NiGeTeO₆ (P312) / r2SCAN+U / total magnetic moment per atom 0.00 μB/atom
AuInSe2 (I-42d) / r²SCAN / total magnetic moment per atom 0.00 μB/atom
Sr₂Ag (C2/m) / r²SCAN / total magnetic moment per atom 0.00 μB/atom
Ga₂SiTe (I4̄2d) / HSEsol / total magnetic moment per atom 0.00 μB/atom